DFT results

We ran r2SCAN+D3(BJ) on a sheet of Sn₂Ge₂S₃Se₅ (Pm) (number of layers: 1) and found that its calculated band gap is 0.69 eV.

When selenium on the antimony site (SeSb) (next to 3 Cd and 1 Sb) in Cd₃Tl₂Sb₃ (P1̄) (1 out of 12) is calculated with DFT (PBEsol), the lattice parameter a is 4.865 Å, the lattice parameter b is 8.932 Å, the cell parameter along the c axis is 11.69 Å, the average bond length at the dopant site (4 nearest neighbors) is 2.763 Å and the relative change in volume per atom is -0.817 %.

We ran DFT-LDA on a LaMn₆Sn₄Ge₂(101̄1) slab (P6/mmm) (12.2 Å thick film) and found that its near-Fermi-level density of states (DOS, window half-width ≈ 0.2 eV) is 0.699 states/eV per atom, its spin polarisation of the electronic states near the Fermi level is -16.75 % and its maximum local spin moment is 3.513 μB.

When a CsCl-type CsH(110) slab (13.1 Å thick film) is calculated with r2SCAN meta-GGA (remark: doubtful: the cell, or its vacuum, may be too small for this result), the electron affinity χ is 0.37 eV.

When Rb2KCoH6 (Fm-3m) is calculated with DD-r2SCANH, the calculated widest gap in the density of states around E_F is 6.569 eV and the calculated E_LUMO − E_HOMO is 6.569 eV.

When selenium on the tellurium site (SeTe) (site 2 of 2) in BiTe₂Br₄ (P1̄) (1 out of 8) is calculated with SevenNet-0+D3(BJ) (machine-learned potential), the substitution energy E_sub is -0.02 eV.

We ran r2SCAN meta-GGA on a neutral platinum-on-tungsten antisite defect (PtW) in WPt₅ (R32) (24-atom simulation cell) and found that its near-Fermi-level density of states (DOS, window half-width ≈ 0.4 eV) is 0.902 states/eV per atom.

We ran HISS on a sheet of Bi₂Sb₂S₃Te₃ and found that its calculated widest gap in the density of states around E_F is 1.269 eV and its calculated E_LUMO − E_HOMO is 1.269 eV.

When a neutral vanadium-on-silver antisite defect in SrAgVTe₃ (P2₁/m) (24-atom supercell, elemental reference states) is calculated with DFT (PBEsol), the formation energy is 0.53 eV.

We ran PET-OMAD-S (machine-learned potential) on ZrPdGe (Cmc2₁) and found that its cell volume per atom is 17.3 Å3/atom.

We ran r2SCAN+rVV10 on a neutral cobalt-on-iron antisite defect (CoFe) in FeCo₂ (P4/mmm) (24-atom supercell, Fe-rich conditions) (remark: doubtful: it includes the strain energy of another functional's geometry) and found that its formation energy is 0.65 eV.

When NaSc2NbN4 (Fmm2) is calculated with DFT (PBEsol) (remark: doubtful), the hole effective mass (harmonic mean over directions) is 1.712 m_0.

We ran r2SCAN meta-GGA on a neutral Co vacancy in Hf2V3Co (R-3m) (24-atom cell, from the pure elements) and found that its formation energy is 3.88 eV.

When a V₄AuSiC₂(112̄0) slab (P6̄m2) (5.8 Å thick film) is calculated with HSE06 hybrid DFT, the workfunction is 4.09 eV.

When a neutral cobalt-site vacancy (VCo) (site 2 of 5) in Co₅NiAg₂ (Cm) (24-atom supercell, elemental reference states) is calculated with HSE06 hybrid DFT (remark: doubtful: it includes the strain energy of another functional's geometry), the formation energy is 0.56 eV.

When PtZnIn (F4̄3m) is calculated with DFT (PBEsol), the near-Fermi-level density of states (DOS, window half-width ≈ 0.2 eV) is 0.396 states/eV per atom, the Fermi velocity averaged over the Fermi surface is 10.28 10⁵ m/s, the Voigt–Reuss–Hill shear modulus is 16.82 GPa, the Hill-averaged Young's modulus is 48.08 GPa, the elastic stiffness c11 is 133.8 GPa and the elastic stiffness c12 is 103.8 GPa.